Calculated properties

An O atom (neighbours Ga at 1.88 Å (which has 4 O), Zn at 1.99 Å (4 O), Zn at 2.11 Å (4 O), In at 2.26 Å (5 O); 1.75 Å from the defect) at an O vacancy (charge +2; the missing O was bonded to 1 In and 2 Zn; nearest metals In at 2.2 Å, Zn at 2.4 Å, Zn at 2.5 Å, Ga at 2.7 Å and Ga at 2.8 Å) in glassy InGaZnO4 (1 eV broadening, energy scale calibrated to ZnO's measured peak) was studied in r2SCAN with a full core hole (remark: such values missed their lab check; a learned potential made the glass), where its O K-edge absorption onset at a cross section of 0.25 Mb equals 532.22 eV, its spectral centroid Ec of the oxygen K-edge absorption in the range 528 to 548 eV equals 538.56 eV, its oxygen K-edge absorption peak energy (1st of 2 peaks) equals 534.2 eV and its E_peak (O K-edge XAS, 2nd of 2 peaks) equals 544.3 eV.
The O atom (of those within 4 Å) whose 1s level changes most at an O vacancy (charge 0) in amorphous InGaZnO_x (In/Ga/Zn molar ratio 5/1/3) was studied in r2SCAN with a full core hole (remark: such values missed their lab check; a learned potential made the glass; some sites may ionize in a larger cell; some sites aren't minima in HSE06), where its mean O K-edge absorption onset over 15 sites (cross-section threshold 0.25 Mb, 1 eV broadening, calibrated to the measured ZnO peak) equals 531.68 eV, its O K-edge onset (σ = 0.25 Mb, 1 eV broadening, calibrated to expt. ZnO peak, min. of 15 sites) equals 531.10 eV, its photon energy at which the O K-edge absorption cross-section rises to 0.25 Mb (highest of 15 sites, 1 eV broadening, calibrated on the experimental ZnO peak) equals 532.50 eV, its standard deviation (1σ) of the O K-edge absorption onset over 15 sites equals 0.39 eV, its mean O K-edge centroid energy for 15 sites (528–548 eV window, 1 eV broadening, calibrated against the experimental ZnO peak) equals 538.42 eV and its lowest O K-edge XAS centroid among 15 sites (528–548 eV window, 1 eV broadening, aligned to the experimental peak of ZnO) equals 537.97 eV.
Within LAK with a full core hole on r2SCAN geometries, an O atom (neighbours In at 2.09 Å (which has 5 O), In at 2.19 Å (6 O), In at 2.37 Å (6 O), In at 2.45 Å (6 O)) in amorphous In-Ga-Zn oxide (In:Ga:Zn = 5:1:6) (defect-free, quenched sample 3, 1 eV broadening, energy scale calibrated to ZnO's measured peak) (remark: such values missed their lab check; a learned potential made the glass) is found to have an O K-edge absorption onset at a cross section of 0.25 Mb of 531.04 eV, a spectral centroid Ec of the oxygen K-edge absorption in the range 528 to 548 eV of 537.87 eV, an oxygen K-edge absorption peak energy (1st of 2 peaks) of 532.4 eV and an E_peak (O K-edge XAS, 2nd of 2 peaks) of 537.9 eV.
Within LAK with a full core hole on r2SCAN geometries, an O atom (of a hydroxyl; neighbours Ga at 1.99 Å (which has 4 O), In at 2.24 Å (6 O), In at 2.25 Å (6 O); H at 0.988 Å; 0.99 Å from the defect) at interstitial H (charge +1; as a hydroxyl; nearest metals In at 2.6 Å, Ga at 2.6 Å, In at 2.7 Å, Ga at 2.7 Å and Ga at 3.0 Å) in amorphous InGaZnO_x (In/Ga/Zn molar ratio 2/2/1) (1 eV broadening, energy scale calibrated to ZnO's measured peak) (remark: such values missed their lab check; a learned potential made the glass) is found to have an O K-edge absorption onset at a cross section of 0.25 Mb of 534.12 eV, a spectral centroid Ec of the oxygen K-edge absorption in the range 528 to 548 eV of 539.45 eV, an oxygen K-edge absorption peak energy (1st of 2 peaks) of 536.1 eV and an E_peak (O K-edge XAS, 2nd of 2 peaks) of 539.5 eV.
An O atom (neighbours Ga at 1.84 Å (which has 4 O), Ga at 1.89 Å (4 O), In at 2.17 Å (5 O); 2.66 Å from the defect) at an O vacancy (charge 0; the missing O was bonded to 3 Ga; nearest metals Ga at 1.6 Å, Ga at 1.6 Å, Ga at 2.4 Å, Ga at 3.2 Å and Zn at 3.4 Å) in amorphous In-Ga-Zn oxide (In:Ga:Zn = 1:2:1) (1 eV broadening, energy scale calibrated to ZnO's measured peak) was studied in r2SCAN with half a core hole (remark: such values missed their lab check; a learned potential made the glass), where its O K-edge absorption onset at a cross section of 0.25 Mb equals 532.21 eV, its spectral centroid Ec of the oxygen K-edge absorption in the range 528 to 548 eV equals 538.93 eV, its oxygen K-edge absorption peak energy (1st of 5 peaks) equals 533.5 eV, its E_peak (O K-edge XAS, 2nd of 5 peaks) equals 535.5 eV, its E_peak (O K-edge absorption, peak 3 of 5) equals 537.4 eV and its photon energy of the 4th of 5 absorption maxima at the oxygen K edge equals 540.5 eV.
Within r2SCAN with a full core hole, an O atom (neighbours In at 2.10 Å (which has 5 O), In at 2.17 Å (5 O), In at 2.27 Å (5 O), In at 2.39 Å (6 O); 2.72 Å from the defect) at an O vacancy (charge 0; the missing O was bonded to 4 In; nearest metals In at 2.0 Å, In at 2.0 Å, In at 2.4 Å, In at 2.7 Å and In at 4.0 Å) in glassy In2O3 (1 eV broadening, energy scale calibrated to ZnO's measured peak) (remark: such values missed their lab check; a learned potential made the glass; it may ionize in a larger cell) is found to have an O K-edge absorption onset at a cross section of 0.25 Mb of 531.36 eV, a spectral centroid Ec of the oxygen K-edge absorption in the range 528 to 548 eV of 537.94 eV, an oxygen K-edge absorption peak energy (1st of 3 peaks) of 533.4 eV, an E_peak (O K-edge XAS, 2nd of 3 peaks) of 538.0 eV and an E_peak (O K-edge absorption, peak 3 of 3) of 544.8 eV.
An O atom (neighbours Ga at 1.88 Å (which has 4 O), Zn at 2.01 Å (4 O), Zn at 2.02 Å (4 O), Ga at 2.10 Å (5 O)) in amorphous InGaZnO_x (In/Ga/Zn molar ratio 1/3/6) (defect-free, quenched sample 2, 1 eV broadening, energy scale calibrated to ZnO's measured peak) was studied in r2SCAN with half a core hole (remark: such values missed their lab check; a learned potential made the glass), where its O K-edge absorption onset at a cross section of 0.25 Mb equals 532.39 eV, its spectral centroid Ec of the oxygen K-edge absorption in the range 528 to 548 eV equals 539.03 eV, its oxygen K-edge absorption peak energy (1st of 3 peaks) equals 533.8 eV, its E_peak (O K-edge XAS, 2nd of 3 peaks) equals 536.7 eV and its E_peak (O K-edge absorption, peak 3 of 3) equals 538.9 eV.
The mean spectrum of 8 random O atoms in amorphous InGaZnO_x (In/Ga/Zn molar ratio 1/1/2) (defect-free, quenched sample 3, 1 eV broadening, energy scale calibrated to ZnO's measured peak) was studied in LAK with a full core hole on r2SCAN geometries (remark: such values missed their lab check; a learned potential made the glass), where its O K-edge absorption onset at a cross section of 0.25 Mb equals 532.03 eV, its spectral centroid Ec of the oxygen K-edge absorption in the range 528 to 548 eV equals 538.44 eV and its O K-edge NEXAFS peak energy (sole peak) equals 535.9 eV.
Within r2SCAN with a full core hole, an O atom (neighbours In at 2.06 Å (which has 5 O), In at 2.08 Å (6 O), In at 2.13 Å (5 O)) in amorphous InGaZnO_x (In/Ga/Zn molar ratio 10/1/1) (defect-free, quenched sample 1, 1 eV broadening, energy scale calibrated to ZnO's measured peak) (remark: such values missed their lab check; a learned potential made the glass) is found to have an O K-edge absorption onset at a cross section of 0.25 Mb of 531.47 eV, a spectral centroid Ec of the oxygen K-edge absorption in the range 528 to 548 eV of 538.61 eV, an oxygen K-edge absorption peak energy (1st of 3 peaks) of 533.3 eV, an E_peak (O K-edge XAS, 2nd of 3 peaks) of 538.6 eV and an E_peak (O K-edge absorption, peak 3 of 3) of 544.0 eV.
Within LAK with a full core hole on r2SCAN geometries, an O atom (neighbours Ga at 1.83 Å (which has 4 O), Ga at 1.88 Å (4 O), Ga at 2.01 Å (5 O)) in glassy Ga2O3 (defect-free, quenched sample 4, 1 eV broadening, energy scale calibrated to ZnO's measured peak) (remark: such values missed their lab check; a learned potential made the glass) is found to have an O K-edge absorption onset at a cross section of 0.25 Mb of 532.77 eV, a spectral centroid Ec of the oxygen K-edge absorption in the range 528 to 548 eV of 538.59 eV, an oxygen K-edge absorption peak energy (1st of 3 peaks) of 534.4 eV, an E_peak (O K-edge XAS, 2nd of 3 peaks) of 538.6 eV and an E_peak (O K-edge absorption, peak 3 of 3) of 541.5 eV.
Within r2SCAN with a full core hole, an O atom (neighbours Ga at 1.95 Å (which has 5 O), Zn at 1.96 Å (4 O), Zn at 2.00 Å (4 O), In at 2.20 Å (5 O)) in amorphous In-Ga-Zn oxide (In:Ga:Zn = 1:3:2) (defect-free, quenched sample 3, 1 eV broadening, energy scale calibrated to ZnO's measured peak) (remark: such values missed their lab check; a learned potential made the glass) is found to have an O K-edge absorption onset at a cross section of 0.25 Mb of 532.38 eV, a spectral centroid Ec of the oxygen K-edge absorption in the range 528 to 548 eV of 538.75 eV, an oxygen K-edge absorption peak energy (1st of 3 peaks) of 534.4 eV, an E_peak (O K-edge XAS, 2nd of 3 peaks) of 537.7 eV and an E_peak (O K-edge absorption, peak 3 of 3) of 540.7 eV.
Within LAK with a full core hole on r2SCAN geometries, an O atom (neighbours Ga at 1.86 Å (which has 4 O), In at 2.09 Å (5 O), In at 2.17 Å (6 O), In at 2.60 Å (6 O)) in amorphous In-Ga-Zn oxide (In:Ga:Zn = 3:1:1) (defect-free, quenched sample 3, 1 eV broadening, energy scale calibrated to ZnO's measured peak) (remark: such values missed their lab check; a learned potential made the glass) is found to have an O K-edge absorption onset at a cross section of 0.25 Mb of 531.97 eV, a spectral centroid Ec of the oxygen K-edge absorption in the range 528 to 548 eV of 538.44 eV, an oxygen K-edge absorption peak energy (1st of 4 peaks) of 534.7 eV, an E_peak (O K-edge XAS, 2nd of 4 peaks) of 537.9 eV, an E_peak (O K-edge absorption, peak 3 of 4) of 540.8 eV and a photon energy of the 4th of 4 absorption maxima at the oxygen K edge of 544.3 eV.